Simulation summary

## CH3N(C)CHCHO* → CH3N(C)CHCO* + H* on Co(0001)
rev-vdW-DF2 results
C-H distance in the transition state (breaking bond): 1.60 Å
magnitude of the transition state's imaginary frequency (rigid slab): 765 cm-1
net Bader charge on the adsorbate in the transition state: -1.15 e
zero-point correction to the forward barrier: -0.20 eV

## reaction CCHCHCHCHCC* → CHCHCHC* + CHCC* on Al/Cu-terminated θ-CuAl2(101)
optB88-vdW//rev-vdW-DF2 results
remark: not checked against measurements; the surface itself rearranges
reaction energy (each species adsorbed separately): 0.26 eV

## a-InGaO (In:Ga = 2:1), Ga atom (bonded to 4 O; 3.38 Å from the defect) at interstitial H (charge +1; as a hydroxyl; nearest metals In at 2.4 Å, In at 2.4 Å, In at 3.0 Å, Ga at 3.1 Å and Ga at 3.1 Å)
DFT-r2SCAN results
remark: not checked against measurements; a learned potential made the glass; without the cell's charged background, about 0.2 eV higher per unit of positive charge; with the core hole its sign may differ
initial-state Ga 1s binding-energy shift (relative to its element's mean in the defect-free film): 0.22 eV
initial-state Ga 1s binding-energy shift (relative to the same atom without the defect): -0.28 eV

## HfSiO4 (I41/amd), P on Si's site next to Ti on Hf's site, charge -2, spin 1/2, about C1 symmetry, nucleus: O with 1 Si at 1.62 Å, 1 Ti at 2.05 Å and 1 Hf at 2.21 Å, 2.05 Å from the atom with the most spin
DD-PBE0 on HSE06 geometries results
isotropic ¹⁷O hyperfine coupling a: 5.90 MHz
axial ¹⁷O hyperfine coupling b (A∥ = a + 2b): -1.28 MHz
net spin on the atom (in its Voronoi cell): 0.015 electrons